RPBE at r2SCAN's lattice gives the H-Al pair (H_i–Al_La) in A-La2O3 (+1 charge state, slightly distorted from Cs to C1 symmetry) a bond length r(H–O) in the defect centre of 0.985 angstrom, a d(H···O) from the defect H to the closest acceptor it faces of 1.975 angstrom and a mean separation of the defect's aluminum atom from 4 neighbouring oxygen atoms of 1.808 angstrom.